Formula, Symmetry, Method, Result
La9YIn2, P4/mmm, DFT-r2SCAN, cell volume per atom 34 Å^3/atom
RbAgI2, Cmcm, r²SCAN+rVV10, theoretical band gap 2.5 eV
BeBrCl, #46, r²SCAN+rVV10, band-gap shift per unit pressure -187 meV/GPa; theoretical volumetric deformation potential of the energy gap 1.97 eV; theoretical derivative of the smallest direct gap with respect to ln V 2.66 eV; bulk modulus under hydrostatic loading 10.6 GPa
Sc2Pd3Sn2, #160, DFT-r2SCAN, absorptive part ε2 of the interband dielectric function averaged from 800 to 2500 nm 19